First-principles data

Q: What does PBE+D3(BJ) give for W2S3Te [Pmn21] (remark: without LO-TO splitting)?
A: The highest optical phonon frequency at Γ is 412 cm-1.